Simulation summary

Crystal; Symmetry; System; Method; Density of states within about 0.4 eV of the Fermi level [states/eV per atom]
monoclinic AlSc2Si2; C2/m; point defect Ge(Si), substitution level 1/12; r²SCAN+rVV10+SOC; 0.442
trigonal As2Bi2Hf3Zr; P3m1; point defect P(As) (next to 6 Hf), substitution level 1/8; OFR2; 0.319